DFT results

r²SCAN+D3(BJ)-ATM gives ordered Sc0.5Al0.5N in P4/mmm a calculated band gap of 1.12 eV.
r2SCAN predicts that a (11-20)-oriented surface of ordered HgSe0.5Te0.5 in P3m1 (film 9.1 angstroms in thickness) has an electron affinity of 4.57 eV.